DFT results

WTi2Se6 in P-31m / SCAN / formation energy -0.76 eV per atom
VTaS4 in P2/c / PBEsol / formation energy -0.94 eV per atom
Cu6SiO8 in Fm-3m, at 6 GPa / optB88-vdW / average DOS within approximately ±0.4 eV of the Fermi level 0.421 states/eV per atom
NaMgBiI6 in P312 / HSE06 / theoretical lowest direct band-gap energy E_dir 3.471 eV
C2H7NS in Cc / TASK / theoretical bandgap energy 5.50 eV
Tl2TaCl2Br4 in C2/m / r2SCAN / average nearest-neighbor distance at the 6-coordinate Ta site 2.507 Å
WSSe in P3m1, P3m1 order with 20% unlike pairs / GAM (remark: doubtful: it includes the strain energy of another functional's geometry) / ΔE relative to the P3m1 ordered structure (13% unlike pairs) -1.783 meV/atom
CuNi7Sn8 in P-3m1 / PBEsol (remark: without LO-TO splitting) / highest optical phonon frequency at Γ 273 cm⁻¹